Calculated properties

[PBEsol on r2SCAN geometries] HfO2(-111) (monoclinic, fluorinated, 18.3 F/nm²), one impact of a neutral 25 eV Kr atom, incident along the surface normal, aim point 0.1 Å from the topmost Hf, trajectory 0.54 Å from F (1.8 Å above the top) and 0.10 Å from a top Hf, T = 0 K (remark: not checked against measurements; one trajectory, not a mean): net energy change of the relaxed slab plus any departed species at rest, relative to the pristine slab and the free projectile = 1.21 eV
[RPBE on r2SCAN geometries] Si(100)-(2×1), with one H on each dimer atom, after adding 5.1 HF per nm², one impact of a neutral 25 eV Ar atom, normal incidence, impact parameter 1.55 Å to F (0.4 Å above the top) and 1.44 Å to Si (0.5 Å below the top), slab at 0 K (remark: not checked against measurements; a longer run might end differently; one trajectory, not a mean): net energy change of the relaxed slab plus any departed species at rest, relative to the pristine slab and the free projectile = 0.54 eV
[r2SCAN meta-GGA] amorphous SiO2 with 4.1 Si-CH3 per nm², one impact of a neutral 25 eV Xe atom, incident along the normal, on a line that passes 0.98 Å from H 1.2 Å above the top and 1.54 Å from H 1.4 Å above the top, slab at 0 K (remark: not checked against measurements; a longer run might end differently; one trajectory, not a mean; a learned potential made the glass): ΔE_lasting = E(relaxed slab with Xe) + E(whatever left it, at rest) − E(untouched slab) − E(free Xe) = 1.62 eV